Q: What does rev-vdW-DF2//r2SCAN+rVV10 give for the reaction Al* + 3 F* + 2 C2H6(g) → Al vacancy + AlF(C2H5)2(g) + 2 HF(g) at a top Al atom (originally bonded to 5 F) on glassy AlF₃ (1.39 nm² cell) (remark: r2SCAN+rVV10 missed its lab check on which materials etch; one site of one small amorphous model)?
A: The ΔE_overall per atom removed is 7.50 eV.

Task: estimate the ωB97M-V//r2SCAN+rVV10 result for the reaction La* + 3 F* + Zn(C2H5)2(g) → La vacancy + LaF2(C2H5)(g) + ZnF(C2H5)(g) at a top La atom (originally bonded to 9 F) on LaF₃(0001) surface (1.33 nm² cell) (remark: r2SCAN+rVV10 missed its lab check on which materials etch).
Answer: ΔE_overall per atom removed 8.02 eV

Task: estimate the ωB97M-V//r2SCAN+rVV10 result for the reaction Hf* + 4 Cl* + TMEDA(g) → Hf vacancy + HfCl4(TMEDA)(g) (TMEDA = tetramethylethylenediamine) at a top Hf atom (originally bonded to 4 O and 3 Cl) on HfO₂(1̄11) (monoclinic, chlorinated surface, 9.2 Cl/nm²) (1.31 nm² cell) (remark: not checked against measurements; includes the strain of a crowded layer; may include a rearrangement of the surface).
Answer: ΔE_overall per atom removed -0.26 eV

Task: estimate the HSE06-D3(BJ)//r2SCAN+rVV10 result for the reaction Hf* + 4 F* + 2 HNMe2(g) → Hf vacancy + HfF2(NMe2)2(g) + 2 HF(g) at a top Hf atom (originally bonded to 6 F) on HfF4(100) (1.52 nm² cell) (remark: r2SCAN+rVV10 missed its lab check on which materials etch).
Answer: ΔE_overall per atom removed 5.36 eV

Q: What does RPBE//r2SCAN+rVV10 give for the reaction Zr* + 4 F* + 4 Sn(acac)2(g) → Zr vacancy + Zr(acac)4(g) + 4 SnF(acac)(g) at a top Zr atom (originally bonded to already come out onto the surface, 6.4 Å from its site, and has 6 F) on fluorinated m-ZrO₂(1̄11) with 18.0 F/nm² (in a rebuilt form of the surface, 1.33 nm² cell) (remark: r2SCAN+rVV10 missed its lab check on which materials etch; the surface has many rebuilt forms, and lower ones may exist; the surface is metastable, as it has a lower form)?
A: The ΔE_overall per atom removed is 0.61 eV.

Task: estimate the r2SCAN+rVV10 result for the reaction Al* + 3 F* + CH3OH(g) → Al vacancy + AlF2(OCH3)(g) + HF(g) at a top Al atom (originally bonded to 4 F and 2 O) on amorphous AlOF (in a rebuilt form of the surface, 1.39 nm² cell) (remark: this method missed its lab check on which materials etch; one site of one small amorphous model).
Answer: ΔE_overall per atom removed 6.07 eV

Q: What does rev-vdW-DF2//r2SCAN+rVV10 give for the reaction Ru* + 2 CO(g) → Ru(CO)2(g) at the added Ru atom (originally bonded to 3 Ru) on adatom on Ru(0001) (1.57 nm² cell) (remark: not checked against measurements; its electronic state is in doubt)?
A: The ΔE_overall per atom removed is 0.78 eV.

Q: What does r2SCAN+rVV10 give for the etch reaction HfF4(s) + CH4(g) → HfF3(CH3)(g) + HF(g) of HfF₄(s) (space group C2/c)?
A: The ΔE_overall per atom removed is 5.00 eV.

Q: What does rev-vdW-DF2//r2SCAN+rVV10 give for the reaction Mg* + 2 Cl* + CO(g) → Mg vacancy + MgCl2(CO)(g) at a top Mg atom (originally bonded to 5 Cl) on MgCl₂(101̄4) surface (1.56 nm² cell) (remark: not checked against measurements)?
A: The ΔE_overall per atom removed is 2.65 eV.

Task: estimate the rev-vdW-DF2//r2SCAN+rVV10 result for the reaction Zn* + 2 F* + Ga(NMe2)3(g) → Zn vacancy + ZnF(NMe2)(g) + GaF(NMe2)2(g) at a top Zn atom (originally bonded to 5 F) on ZnF₂(110) surface (1.65 nm² cell) (remark: r2SCAN+rVV10 missed its lab check on which materials etch).
Answer: ΔE_overall per atom removed 2.92 eV

Q: What does HSE06-D3(BJ)//r2SCAN+rVV10 give for the reaction Al* + 3 F* + 3 SiI4(g) → Al vacancy + AlI3(g) + 3 SiFI3(g) at a top Al atom (originally bonded to 3 O and 3 F) on surface-fluorinated α-Al₂O₃(0001), 15.3 F nm⁻² (1.37 nm² cell) (remark: r2SCAN+rVV10 missed its lab check on which materials etch)?
A: The ΔE_overall per atom removed is 4.04 eV.

Task: estimate the RPBE//r2SCAN+rVV10 result for the etch reaction NiCl2(s) + 2 Hacac(g) → Ni(acac)2(g) + 2 HCl(g) of NiCl₂(s) (space group R-3m) (remark: only r2SCAN+rVV10 has a lab check's verdict; another spin state is close in energy).
Answer: ΔE_overall per atom removed 0.58 eV

Task: estimate the ωB97M-V//r2SCAN+rVV10 result for the reaction Sr* + 2 F* + Hacac(g) → Sr vacancy + SrF(acac)(g) + HF(g) at a top Sr atom (originally bonded to 7 F) on SrF₂(111) surface (1.29 nm² cell) (remark: r2SCAN+rVV10 missed its lab check on which materials etch).
Answer: ΔE_overall per atom removed 6.29 eV

Task: estimate the rev-vdW-DF2//r2SCAN+rVV10 result for the reaction Zr* + 4 F* + SiBr4(g) → Zr vacancy + ZrF3Br(g) + SiFBr3(g) at a top Zr atom (originally bonded to 6 F) on β-ZrF₄(1̄11) slab (1.80 nm² cell) (remark: r2SCAN+rVV10 missed its lab check on which materials etch).
Answer: ΔE_overall per atom removed 1.77 eV

Task: estimate the r2SCAN+rVV10 result for the etch reaction NiF2(s) + Hacac(g) → NiF(acac)(g) + HF(g) of NiF₂(s) (space group P42/mnm).
Answer: ΔE_overall per atom removed 2.70 eV

Q: What does RPBE//r2SCAN+rVV10 give for the reaction Hf* + 4 F* + HBr(g) → Hf vacancy + HfF3Br(g) + HF(g) at a top Hf atom (originally bonded to 6 F) on glassy HfOF₂ (1.39 nm² cell) (remark: r2SCAN+rVV10 missed its lab check on which materials etch; one site of one small amorphous model)?
A: The ΔE_overall per atom removed is 0.98 eV.